{"compound": "Ni_i in CDO (SiCOH), CH3/Si = 2/3", "system": "ensemble mean over amorphous models, lowest-energy site in each", "method": "r2SCAN", "remark": "not checked against measurements; the glass is a bond-switching model", "charge-state transition level (+/2+) referenced to the VBM [eV]": 1.12, "charge-state transition level (0/+) referenced to the VBM [eV]": 3.37, "charge-state transition level (−/0) referenced to the VBM [eV]": 5.19}
{"compound": "polar orthorhombic ZrO2", "system": "Ru_{i}", "method": "r²SCAN with HSE06 band edges", "remark": "a lower state may be missing; less sure for a partly filled d or f shell; the host's gap may be too narrow", "charge-state transition level (2+/3+) referenced to the VBM [eV]": 1.88, "charge-state transition level (2+/3+) under the CBM [eV]": 3.62, "charge-state transition level (0/2+) referenced to the VBM [eV]": 3.41, "charge-state transition level (0/2+) under the CBM [eV]": 2.09, "charge-state transition level (2−/0) referenced to the VBM [eV]": 4.44, "charge-state transition level (2−/0) under the CBM [eV]": 1.05}
{"compound": "wurtzite ZnO", "space_group": "P63mc", "system": "Br_{O}", "method": "r²SCAN with HSE06 band edges + a hydrogenic model with r²SCAN's band mass", "remark": "the host's gap may be too narrow; this method missed its lab check", "charge-state transition level (0/+) referenced to the VBM [eV]": 2.51, "charge-state transition level (0/+) under the CBM [eV]": 0.03}
{"compound": "3C-SiC", "space_group": "F-43m", "system": "V_{C}–V_{Si} pair, lowest-energy configuration for each charge state", "method": "HSE06", "remark": "not checked against measurements", "charge-state transition level (−/0) referenced to the VBM [eV]": 2.11, "d(ET − EV)/dp, 0/-1 level [meV/GPa]": 2, "pressure coefficient of the depth of the (0/-1) charge transition level below the conduction band edge [meV/GPa]": -4}
{"compound": "additional Co atom in porous low-k organosilicate (SiCOH) containing two CH3 groups for every three Si", "system": "ensemble mean over amorphous models, lowest-energy site in each", "method": "DD-PBE0 on r²SCAN geometries", "remark": "not checked against measurements; the glass is a bond-switching model", "charge-state transition level (+/2+) referenced to the VBM [eV]": 4.91}
{"compound": "zinc-blende InSb", "space_group": "F-43m", "system": "interstitial B", "method": "DD-RSH-CAM + a hydrogenic model with r²SCAN's band mass", "remark": "an unsure finite-size correction; a lower state may be missing; spin-orbit coupling matters here, and is left out; this method missed its lab check", "charge-state transition level (0/+) referenced to the VBM [eV]": 0.44, "charge-state transition level (0/+) under the CBM [eV]": 0.00}
{"compound": "cubic In3AlAs4", "space_group": "P-43m", "system": "Ti_{Al}, alloy with ordered site occupancies", "method": "HSE06", "remark": "spin-orbit coupling matters here, and is left out; less sure for a partly filled d or f shell; this method missed its lab check", "charge-state transition level (0/+) referenced to the VBM [eV]": 0.48, "charge-state transition level (0/+) under the CBM [eV]": 0.56}
{"compound": "wurtzite CdSe", "space_group": "P63mc", "system": "interstitial Ti", "method": "HSE06", "remark": "a lower state may be missing; spin-orbit coupling matters here, and is left out; less sure for a partly filled d or f shell; a charge may not be stable; this method missed its lab check", "charge-state transition level (2+/3+) referenced to the VBM [eV]": 0.25, "charge-state transition level (2+/3+) under the CBM [eV]": 1.33}
{"compound": "Cu atom inserted into amorphous Ge2As3Se5", "system": "ensemble mean over amorphous models, lowest-energy site in each", "method": "r²SCAN+rVV10 on r²SCAN geometries", "remark": "not checked against measurements; a learned potential made the glass; the guest binds to a flaw of the glass in some cells; charge or spin leaves the guest in some cells", "charge-state transition level (0/+) referenced to the VBM [eV]": 0.78, "charge-state transition level (−/0) referenced to the VBM [eV]": 0.90}
{"compound": "interstitial N inside the layer in free-standing monolayer ZrNCl (β)", "method": "dielectric-dependent range-separated hybrid r²SCAN", "remark": "such values missed their lab check", "charge-state transition level (−/+) referenced to the VBM [eV]": 1.96, "charge-state transition level (−/+) under the CBM [eV]": 1.92, "vacuum-aligned ε(+1/-1) [eV]": -6.01}
{"compound": "monoclinic HfO2", "space_group": "P21/c", "system": "As on Hf's site, in its lowest form at each charge", "method": "DD-r²SCAN", "remark": "not checked against measurements", "charge-state transition level (−/+) referenced to the VBM [eV]": 2.83, "d(ET − EV)/dp, +1/-1 level [meV/GPa]": 39, "pressure coefficient of the depth of the (+1/-1) charge transition level below the conduction band edge [meV/GPa]": -31}
{"compound": "α-Ga2O3", "space_group": "R-3c", "system": "interstitial Ti", "method": "DD-RSH-CAM", "remark": "a lower state may be missing; the guest may have taken a host atom's site; less sure for a partly filled d or f shell; the host's gap may be too wide; this method missed its lab check", "charge-state transition level (3+/4+) referenced to the VBM [eV]": 4.18, "charge-state transition level (3+/4+) under the CBM [eV]": 1.72}
{"compound": "alpha-GaN", "system": "F_{N}–F_{N} pair, lowest-energy configuration for each charge state", "method": "r2SCAN", "remark": "the pair may not be bound; its two charges lie on unlike sites or axes; not checked against measurements", "charge-state transition level (2+/4+) referenced to the VBM [eV]": 0.75, "d(ET − EV)/dp, +4/+2 level [meV/GPa]": -16, "pressure coefficient of the depth of the (+4/+2) charge transition level below the conduction band edge [meV/GPa]": 52}
{"compound": "in-layer molybdenum interstitial in freestanding single-layer 2H-MoS2 biaxially stretched by 2%", "method": "dielectric-dependent range-separated hybrid r²SCAN", "remark": "a charge is only barely stable; such values missed their lab check", "charge-state transition level (−/0) referenced to the VBM [eV]": 2.22, "charge-state transition level (−/0) under the CBM [eV]": 0.02, "vacuum-aligned ε(0/-1) [eV]": -4.29}
{"compound": "triclinic HfZrO4", "space_group": "P-1", "system": "N_{i}, alloy with ordered site occupancies", "method": "r²SCAN with HSE06 band edges", "remark": "a lower state may be missing; the host's gap may be too narrow", "charge-state transition level (2+/3+) referenced to the VBM [eV]": 0.93, "charge-state transition level (2+/3+) under the CBM [eV]": 4.45, "charge-state transition level (+/2+) referenced to the VBM [eV]": 1.83, "charge-state transition level (+/2+) under the CBM [eV]": 3.55, "charge-state transition level (−/+) referenced to the VBM [eV]": 2.42, "charge-state transition level (−/+) under the CBM [eV]": 2.96}
{"compound": "bixbyite In2O3", "space_group": "Ia-3", "system": "Au_{i}", "method": "DD-RSH-CAM", "remark": "a lower state may be missing; spin-orbit coupling matters here, and is left out; less sure for a partly filled d or f shell; a charge may not be stable; the host's gap may be too wide; this method missed its lab check", "charge-state transition level (2+/3+) referenced to the VBM [eV]": 1.47, "charge-state transition level (2+/3+) under the CBM [eV]": 2.21, "charge-state transition level (+/2+) referenced to the VBM [eV]": 1.50, "charge-state transition level (+/2+) under the CBM [eV]": 2.18}